{"compound": "CoAlCrBSe₆", "space_group": "#2", "method": "r²SCAN+rVV10", "largest atomic moment [μB]": 2.84, "magnetisation [T]": 0.00, "lead of parallel spins over the best other order [meV per magnetic atom]": -9}